At the RPBE//rev-vdW-DF2 level, the reaction Ru(CH3)(CO)* → Ru(CO)* + CH3* on Ru(0001) shows a forward activation barrier from the adsorbed reactant of 0.65 eV.
At the RPBE//rev-vdW-DF2 level, AlHF₂(ads) → AlF₂(ads) + H(ads) on RhAl(110) with mixed Al/Rh termination shows a forward activation barrier from the adsorbed reactant of 0.03 eV and an E_TS − E(gas-phase reactant) of -2.00 eV.
At the rev-vdW-DF2 level, the reaction NiHCl* → NiCl* + H* on Ni(111) (remark: this method missed its lab check) shows a forward activation barrier from the adsorbed reactant of 0.23 eV.
According to optB88-vdW//rev-vdW-DF2, SiF₄* → SiF₃* + F* on the Si-terminated tetragonal MoSi₂(112) surface (remark: the same calculation in rev-vdW-DF2 missed its lab check; DFT didn't follow the whole path) has a forward activation barrier from the adsorbed reactant of 0.80 eV and an E_TS − E(gas-phase reactant) of 0.51 eV.
According to RPBE//rev-vdW-DF2, the surface reaction Mo(NH₃)(OH)(ads) → Mo(H₂O)(NH₂)(ads) on Mo/N-terminated β-Mo₂N(001) (remark: only an estimate, as no saddle converged; further bonds break past the saddle) has a forward activation barrier from the adsorbed reactant of 1.13 eV.
At the rev-vdW-DF2 level, SiI₃CH₂CHCH₂(ads) → SiI₂CH₂CHCH₂(ads) + I(ads) on NiSi(111) with mixed Ni/Si termination (remark: this method missed its lab check) shows a forward activation barrier from the adsorbed reactant of 0.34 eV and an E_TS − E(gas-phase reactant) of -1.58 eV.
At the RPBE//rev-vdW-DF2 level, WF₅* → WF₄* + F* on the Si-terminated tetragonal WSi₂(112) surface (remark: further bonds break past the saddle) shows a forward activation barrier from the adsorbed reactant of 0.11 eV.
According to optB88-vdW//rev-vdW-DF2, the reaction NH3* → NH2* + H* on Mo(321) precovered with 9.0 C per nm² (1.11 nm² cell) (remark: the same calculation in rev-vdW-DF2 missed its lab check on clean surfaces' barriers; the surface itself rearranges; the search may have missed a lower arrangement of the layer; may include a further rebuilding of the surface) has a forward activation barrier from the adsorbed reactant of 0.99 eV and a transition-state energy relative to that on the clean surface, both referenced to the gas phase of 0.14 eV.
At the rev-vdW-DF2 level, cleavage of hydrogen from surface-bound COH, with CO and H both staying adsorbed, on Mo₃Si(110) terminated by silicon (remark: this method missed its lab check) shows a forward activation barrier from the adsorbed reactant of 0.41 eV.
According to r²SCAN+rVV10//rev-vdW-DF2, the reaction (CH3)2NNH2* → N(CH3)2* + NH2* on N-terminated ε-TaN(10-11) (remark: the same calculation in rev-vdW-DF2 missed its lab check) has a forward activation barrier from the adsorbed reactant of 0.39 eV and an E_TS − E(gas-phase reactant) of -1.90 eV.
At the optB88-vdW//rev-vdW-DF2 level, AlClI(ads) → AlI(ads) + Cl(ads) on CoAl(110) with mixed Al/Co termination (remark: the same calculation in rev-vdW-DF2 missed its lab check; a bond is so stretched that an adsorbate may be little more than its pieces; the barrier may be far too high, as the path may not begin at the reactant's lowest pose) shows a forward activation barrier from the adsorbed reactant of 0.94 eV.
According to r²SCAN+rVV10//rev-vdW-DF2, CH₃C(ads) → CH₃(ads) + C(ads) on Ir(211) (remark: the same calculation in rev-vdW-DF2 missed its lab check) has a forward activation barrier from the adsorbed reactant of 1.51 eV.
According to rev-vdW-DF2, the reaction CH₂N(C)CHC* → CH₂NC* + CHC* on Ni-terminated δ-Ni₂Si(100) (axes b < a < c) (remark: this method missed its lab check) has a forward activation barrier from the adsorbed reactant of 0.67 eV.
At the RPBE//rev-vdW-DF2 level, CH₃CHCH(ads) → CH₂CHCH(ads) + H(ads) on HfN(100) with mixed Hf/N termination (remark: the program warned about an electronic state) shows a forward activation barrier from the adsorbed reactant of 1.40 eV.
According to optB88-vdW//rev-vdW-DF2, the reaction CH3CCH* → CH2CCH* + H* on Si-terminated NiSi2(111) (remark: the same calculation in rev-vdW-DF2 missed its lab check) has a forward activation barrier from the adsorbed reactant of 1.04 eV and an E_TS − E(gas-phase reactant) of -0.72 eV.
At the optB88-vdW//rev-vdW-DF2 level, the reaction tmeda* → CH3N(CH2)CH2CH2N(CH3)CH3* + H* on Al/Ni-terminated NiAl(110) (tmeda: tetramethylethylenediamine) (remark: the same calculation in rev-vdW-DF2 missed its lab check) shows a forward activation barrier from the adsorbed reactant of 1.39 eV and an E_TS − E(gas-phase reactant) of -0.18 eV.
According to optB88-vdW//rev-vdW-DF2, the surface reaction C₂H₄_ads → CH₂CH_ads + H_ads on single-crystal Co(0001) (remark: the same calculation in rev-vdW-DF2 missed its lab check) has a forward activation barrier from the adsorbed reactant of 0.61 eV and an E_TS − E(gas-phase reactant) of -0.44 eV.
According to r²SCAN+rVV10//rev-vdW-DF2, the reaction AlClI2* → AlClI* + I* on Al-terminated Al3Ti(110) (remark: the same calculation in rev-vdW-DF2 missed its lab check) has a forward activation barrier from the adsorbed reactant of 0.06 eV and an E_TS − E(gas-phase reactant) of -2.33 eV.
According to r²SCAN+rVV10//rev-vdW-DF2, the reaction SiH3Cl* → SiH3* + Cl* on Si-terminated C54-TiSi2(111) (remark: the same calculation in rev-vdW-DF2 missed its lab check; a pose with a barely broken bond is lower) has a forward activation barrier from the adsorbed reactant of 0.22 eV.
At the rev-vdW-DF2 level, Al(C₂H₅)I₂* decomposition to AlI₂* + C₂H₅* on an Al-terminated γ-TiAl(110) slab (remark: this method missed its lab check; the saddle has no imaginary mode on a rigid slab) shows a forward activation barrier from the adsorbed reactant of 0.24 eV and an E_TS − E(gas-phase reactant) of -1.73 eV.
At the rev-vdW-DF2 level, the reaction Al(C2H5)F* → Al(C2H5)* + F* on Al-terminated RuAl(100) (remark: this method missed its lab check) shows a forward activation barrier from the adsorbed reactant of 0.81 eV.
According to RPBE//rev-vdW-DF2, the surface reaction SiCH₃* → CH₃* + Si* on the Si-terminated NbSi₂(101̄2) surface (remark: the surface itself rearranges) has a forward activation barrier from the adsorbed reactant of 1.82 eV.
According to RPBE//rev-vdW-DF2, the reaction AlHCl2* → AlCl2* + H* on Al/Ir-terminated IrAl(110) (remark: a bond is so stretched that an adsorbate may be little more than its pieces) has a forward activation barrier from the adsorbed reactant of 0.19 eV.
According to r²SCAN+rVV10//rev-vdW-DF2, the surface reaction CH₂CHCHCH₂O_ads → CH₂CHCHCH₂_ads + O_ads on single-crystal Rh(111) (remark: the same calculation in rev-vdW-DF2 missed its lab check; the slab's lower magnetic state isn't used) has a forward activation barrier from the adsorbed reactant of 0.80 eV.
According to rev-vdW-DF2, CHNH₂(a) → NH₂(a) + CH(a), CoSi₂(110), Co/Si termination (remark: this method missed its lab check) has a forward activation barrier from the adsorbed reactant of 1.22 eV.
At the optB88-vdW//rev-vdW-DF2 level, CH₃CH* → CH₃* + CH* on Al-terminated θ-CuAl₂(001) (remark: the same calculation in rev-vdW-DF2 missed its lab check) shows a forward activation barrier from the adsorbed reactant of 1.61 eV.
At the RPBE//rev-vdW-DF2 level, cleavage of hydrogen from surface-bound TaHF₄, with TaF₄ and H both staying adsorbed, on Al₃Ta(110) terminated by aluminum shows a forward activation barrier from the adsorbed reactant of 0.26 eV.
According to RPBE//rev-vdW-DF2, CHNH₂* -> CNH₂* + H* on IrSi(011) with Si termination, in the b < a < c setting has a forward activation barrier from the adsorbed reactant of 1.11 eV.
At the RPBE//rev-vdW-DF2 level, CH₃CHC(ads) → CH₂CHC(ads) + H(ads) on CoSi(100) with mixed Co/Si termination shows a forward activation barrier from the adsorbed reactant of 0.80 eV.
According to r²SCAN+rVV10//rev-vdW-DF2, cleavage of chlorine from surface-bound SiCl₂I₂, with SiClI₂ and Cl both staying adsorbed, on TaSi₂(101̄2) terminated by silicon (remark: the same calculation in rev-vdW-DF2 missed its lab check) has a forward activation barrier from the adsorbed reactant of 0.41 eV and an E_TS − E(gas-phase reactant) of -0.16 eV.